DFT results

r²SCAN run on HfAl (P4/mmm) finished: volumetric mass density = 9.17 g/cm³, cohesive energy per atom = 5.37 eV per atom, DOS(EF) = 0.649 per eV per atom; vs experiment: HfAl (Bf type, Cmcm): density = 8.97 g/cm³ (powder, directly measured density)
r²SCAN run on Sr2Mg3S5 (Pmn21) finished: volumetric mass density = 2.74 g/cm³, cohesive energy per atom = 4.29 eV per atom
r²SCAN+rVV10 run on Ag2SeO3 (silver selenite) (P-3) finished: volumetric mass density = 6.56 g/cm³, cohesive energy per atom = 3.47 eV per atom; vs experiment: Ag2SeO3 (P21/c): density = 5.93 g/cm³ (298 K)
r²SCAN+U run on PbCuO2 (Imma) finished: volumetric mass density = 8.82 g/cm³, energy relative to competing phases = 38 meV/atom
r²SCAN run on InF3 (R-3c) finished: volumetric mass density = 4.82 g/cm³, cohesive energy per atom = 4.06 eV per atom; vs experiment: density = 4.39 g/cm³ (hexagonal, 298 K), cohesive energy = 4.31 eV per atom (heats of formation)
r²SCAN run on ZrGa2Si (I4/mmm) finished: volumetric mass density = 6.45 g/cm³, cohesive energy per atom = 4.40 eV per atom, DOS(EF) = 0.484 per eV per atom
r²SCAN run on CaAgCu2Co2Ge2O12 (Pnnn) finished: volumetric mass density = 6.44 g/cm³, energy relative to competing phases = 69 meV/atom, cohesive energy per atom = 4.57 eV per atom
r²SCAN+rVV10 run on RuIrTeO6 (P21/c) finished: volumetric mass density = 8.09 g/cm³, energy relative to competing phases = 21 meV/atom, cohesive energy per atom = 4.87 eV per atom, DOS(EF) = 0.16 per eV per atom
r²SCAN+rVV10 run on Tm5OsTe4 (C2/m) finished: volumetric mass density = 9.32 g/cm³, energy relative to competing phases = 11 meV/atom, DOS(EF) = 0.60 per eV per atom
r²SCAN run on ScGa2N3 (Imm2) finished: volumetric mass density = 5.23 g/cm³, energy relative to competing phases = 368 meV/atom, cohesive energy per atom = 4.81 eV per atom
r²SCAN+rVV10 run on HoMnPS (C2/m) finished: volumetric mass density = 5.62 g/cm³, energy relative to competing phases = 107 meV/atom
r²SCAN+rVV10 run on BiSc3O6 (P21) finished: volumetric mass density = 5.66 g/cm³, energy relative to competing phases = 55 meV/atom, cohesive energy per atom = 6.45 eV per atom
r²SCAN run on Mn2GaPo (P4/nmm) finished: volumetric mass density = 7.33 g/cm³, energy relative to competing phases = 73 meV/atom, cohesive energy per atom = 3.06 eV per atom, DOS(EF) = 0.53 per eV per atom
r²SCAN run on CuSc2TaN4 (C2/m) finished: volumetric mass density = 6.64 g/cm³, energy relative to competing phases = 237 meV/atom, cohesive energy per atom = 6.16 eV per atom
r²SCAN run on La5RuPb3 (P63/mcm) finished: volumetric mass density = 8.08 g/cm³, cohesive energy per atom = 4.50 eV per atom, DOS(EF) = 0.712 per eV per atom
r²SCAN+rVV10 run on ZrSn2Se6 (C2/c) finished: volumetric mass density = 5.25 g/cm³, energy relative to competing phases = 131 meV/atom, cohesive energy per atom = 3.92 eV per atom